First-principles data

formula	space group	system	theory	result
trigonal Hf1 Mo1 N2	P-3m1, No. 164	-	DFT-PBE	DOS near E$_F$ (about ±0.2 eV) 0.264 states/eV per atom; average v$_F$ 3.934 10⁵ m/s
rhombohedral Ca1 Cr1 Lu2 O6	R-3, No. 148	with the lattice vectors of CaLa$_2$CrO$_6$	DFT-PBEsol	DOS near E$_F$ (about ±0.2 eV) 0.541 states/eV per atom; degree of spin polarisation around E$_F$ 100 %; maximum local spin moment 1.898 μ_B
trigonal As1 In1 N1 Sb1	P3m1, No. 156	with the lattice vectors of InGaNAs	DFT-r2SCAN	DOS near E$_F$ (about ±0.2 eV) 0.268 states/eV per atom
monoclinic Au2 Pd1 Pt1	P2/m, No. 10	-	DFT-PBE	DOS near E$_F$ (about ±0.2 eV) 0.644 states/eV per atom; average v$_F$ 4.929 10⁵ m/s
Ba2FeVO6	Pmm2	-1.6% uniaxial strain along [100]	DFT-PBEsol	DOS near E$_F$ (about ±0.2 eV) 0.266 states/eV per atom; degree of spin polarisation around E$_F$ -40.64 %; maximum local spin moment 3.168 μ_B; elastic strain energy 1.920 meV per atom; σ$_{uniaxial}$ (tensile > 0) -3.217 GPa
CSi3	P3m1	+1.8% shear strain between [0001] and [1-100]	DFT-PBEsol	DOS near E$_F$ (about ±0.2 eV) 0.251 states/eV per atom; average v$_F$ 5.726 10⁵ m/s; elastic strain energy 0.856 meV per atom; tangential stress 1.076 GPa
MgLiBi	P4/nmm	-	PBE+D4	DOS near E$_F$ (about ±0.2 eV) 0.236 states/eV per atom
tetragonal Co1 Hf1 Ni1 Si2	I-4m2, No. 119	-	revTPSS	DOS near E$_F$ (about ±0.2 eV) 0.729 states/eV per atom